{"formula": "CuTiO2", "sg": "R-3m", "xc": "SevenNet-l3i5 (machine-learned potential)", "heat of formation [eV/atom]": -1.96}
{"formula": "Hf2SnS6", "sg": "C2/m", "case": "nanosheet, 1 layer thick", "xc": "r2SCAN+D3(BJ)", "heat of formation [eV/atom]": -1.35}
{"formula": "ordered Zn0.125Cd0.875Te", "sg": "P3m1", "xc": "MACE-MPA-0 (machine-learned potential)", "heat of formation [eV/atom]": -0.49}
{"formula": "ordered Zr0.25Ti0.75", "sg": "P6_3/mmc", "xc": "DFT-PBE", "remark": "doubtful: it includes the strain energy of another functional's geometry", "heat of formation [eV/atom]": 0.04}